First-principles data

| Crystal | Space group | System | Method | Remark | Result |
|---|---|---|---|---|---|
| 1T-SnSe2 | - | substitutional aluminum on the tin site (Al_Sn) | r2SCAN+rVV10 with HSE06 band edges | - | number of unpaired spins in charge state +1 0.00; number of unpaired spins in charge state 0 1; number of unpaired spins in charge state -1 0.00 |
| Ag2BeGeSe4 | I-4 | Be vacancy | r2SCAN with HSE06 band edges | further charges may be stable | number of unpaired spins in charge state 0 2; number of unpaired spins in charge state -1 1; number of unpaired spins in charge state -2 0.00 |
| BN | F-43m, #216 | substitutional beryllium on the boron site (Be_B) | r2SCAN with HSE06 band edges | further charges may be stable | number of unpaired spins in charge state 0 1; number of unpaired spins in charge state -1 0.00 |
| Al4Y2Sr6O15 | C2, #5 | substitutional magnesium on the aluminum site (Mg_Al), direct coordinates 0.19 0.05 0.76, Wyckoff symbol 4c | r2SCAN with HSE06 band edges | - | number of unpaired spins in charge state +1 0.00; number of unpaired spins in charge state 0 1; number of unpaired spins in charge state -1 0.00 |